Compound	Symmetry	Case	Theory	Remark	Mean density of states in a window of roughly ±0.2 eV centred on E<sub>F</sub> [states/eV per atom]
Mg<sub>5</sub>Pd<sub>6</sub>Sn	P2/m	(001) slab, slab thickness = 13.2 Å	HSE06	-	0.312
HfNi2Ga	Fm-3m	(110) surface, 6.4 Å film	AM05	-	0.494
Mg2Ir3Sb	P-3m1	-	PBEsol	doubtful: the average over energy may be far from the value at the Fermi level itself, and can even change the other way	0.483
MoTi<sub>5</sub>	P-1	(110) slab, slab thickness = 7.9 Å	r2SCAN	-	1.466